DFT-PBEsol gives CuLaMg2Ba (space group No. 123) a crystallographic density D_x of 4.363 g/cm^3, an average nearest-neighbor distance of 2.846 Å, an a of 5.215 Å, a c of 5.435 Å and a mean distance d_avg of the 6 nearest atoms from the Cu site of 2.644 Å. HSE06+D3 gives COTe (space group No. 160) a crystallographic density D_x of 2.851 g/cm^3, an average nearest-neighbor distance of 1.413 Å, an a of 7.055 Å, a c of 6.308 Å and a mean distance between the Te site and its first-shell neighbors of 1.926 Å. r²SCAN+D3(BJ) gives VS2 (space group No. 187) a crystallographic density D_x of 3.554 g/cm^3, an average nearest-neighbor distance of 2.351 Å, an a of 3.167 Å, a c of 18.57 Å and a mean distance d_avg of the 6 nearest atoms from the V site of 2.351 Å. DFT-PBEsol gives PbLi2Dy (space group No. 225) a crystallographic density D_x of 7.830 g/cm^3.